Computed values

We ran HSE06 on r2SCAN+rVV10 geometries on a free-standing HfO2 slab (parent phase: polar orthorhombic Pca21, orientation: (101), cation layers: 8) (polar axis c, at -1.5% biaxial strain, bare) (remark: not checked against measurements) and found that its energy of the equally strained parent crystal relative to the unstrained bulk monoclinic (P21/c) phase is 95.0 meV per cation.
We ran LDA on r2SCAN+rVV10 geometries on a free-standing Hf0.5Zr0.5O2 slab (parent phase: polar orthorhombic Pca21, orientation: (101), cation layers: 8) (polar axis c, Hf and Zr in alternate planes, at -3% biaxial strain, bare) (remark: not checked against measurements) and found that its energy of the equally strained parent crystal relative to the unstrained bulk monoclinic (P21/c) phase is 78.1 meV per cation.